Simulation summary

[transition-state theory on HSE06-D3(BJ)//r²SCAN+rVV10] amorphous SiO2 surface with an OH density of 4.1 nm⁻², reaction RuCpEt(CO)2 → Ru(C5H5)Et(CO)* + CO (RuCpEt(CO)2 = dicarbonyl(cyclopentadienyl)(ethyl)ruthenium) at a full inhibitor layer of (dimethylamino)trimethylsilane (bound by SiMe3(NMe2) + H* → SiC3H9* + C2H7N; 2.8 per nm²), 1.45 nm² periodic slab, gas held at 10 Pa (remark: not checked against measurements; from a constrained structure, not a true saddle; one patch of a glass that a learned potential made; the slab has a lower form; with estimated vibrations): lg(k/s⁻¹) for the reaction starting from the adsorbed state, 250 °C = -32.9
[transition-state theory on rev-vdW-DF2//r²SCAN+rVV10] a-Si3N4 surface bearing 4.3 NH2 groups and 4.3 NH groups per nm², reaction MoCl5 → MoCl5* (in which the surface's Si-N bond parts), 1.16 nm² periodic slab, gas held at 10 Pa (remark: this method missed its lab check on sticking probabilities; includes a surface proton's move; its edge-sharing tetrahedra may be unusually reactive; one patch of a glass that a learned potential made; the slab has a lower form; with estimated vibrations): lg(k/s⁻¹) for the reaction starting from the adsorbed state, 250 °C = 0.5